Q: What does DFT-r2SCAN give for TaRuRh2 in P4/mmm, No. 123?
A: The wavelength of the dip in R(λ) is 700 nm and the dip reflectance is 52 %.

Q: What does DFT-r2SCAN give for Y2MnAuC in P4/mmm, No. 123?
A: The wavelength of the dip in R(λ) is 400 nm and the dip reflectance is 38 %.

Q: What does DFT-r2SCAN give for SrPd4Au2 in I4/mmm, No. 139?
A: The wavelength of the dip in R(λ) is 420 nm and the dip reflectance is 43 %.

Q: What does DFT-r2SCAN give for LaMgNiSn2 in P4/nmm, No. 129?
A: The wavelength of the dip in R(λ) is 470 nm and the dip reflectance is 45 %.

Task: estimate the DFT-r2SCAN result for RuIrGa2 in P4/mmm, No. 123.
Answer: wavelength of the dip in R(λ) 570 nm and dip reflectance 38 %

Task: estimate the DFT-r2SCAN result for Nb6InSn in Pm-3, No. 200.
Answer: wavelength of the dip in R(λ) 520 nm and dip reflectance 54 %

Q: What does r2SCAN+rVV10 give for BaLaTe2 in P6_3/mmc, No. 194?
A: The wavelength of the dip in R(λ) is 680 nm and the dip reflectance is 11 %.

Task: estimate the DFT-r2SCAN result for TiPd2Cu in Pmmn, No. 59.
Answer: wavelength of the dip in R(λ) 460 nm and dip reflectance 52 %

Q: What does DFT-r2SCAN give for Sc6Rh5Si in Cmmm, No. 65?
A: The wavelength of the dip in R(λ) is 480 nm and the dip reflectance is 30 %.

Task: estimate the DFT-r2SCAN result for Th(BH4)3 in Fm-3c.
Answer: wavelength of the dip in R(λ) 560 nm and dip reflectance 0.0 %

Task: estimate the DFT-r2SCAN result for CaCoP in P213.
Answer: wavelength of the dip in R(λ) 610 nm and dip reflectance 48 %

Task: estimate the DFT-r2SCAN result for Ti2NiIr in Fm-3m, No. 225.
Answer: wavelength of the dip in R(λ) 650 nm and dip reflectance 38 %

Q: What does DFT-r2SCAN give for La4Rh7Sb6 in Im-3m, No. 229?
A: The wavelength of the dip in R(λ) is 510 nm and the dip reflectance is 38 %.

Q: What does DFT-r2SCAN give for Fe3Ni in P4/mmm?
A: The wavelength of the dip in R(λ) is 560 nm and the dip reflectance is 53 %.

Task: estimate the DFT-r2SCAN result for TaFe4Cu in F-43m, No. 216.
Answer: wavelength of the dip in R(λ) 420 nm and dip reflectance 49 %

Task: estimate the DFT-r2SCAN result for GdCu2Zn3 in P6/mmm, No. 191.
Answer: wavelength of the dip in R(λ) 410 nm and dip reflectance 33 %